- W$_2$Mo$_2$P$_3$Te$_2$ [R3m], spin-orbit: if heavy: the Boltzmann equation for a metal (r2SCAN, scaled by Ziman's formula, with PBEsol's spin-orbit correction) electrical resistivity due to phonon scattering at 77 K in the Ziman approximation, using r2SCAN with any correction for spin-orbit interaction 3.90 micro-ohm cm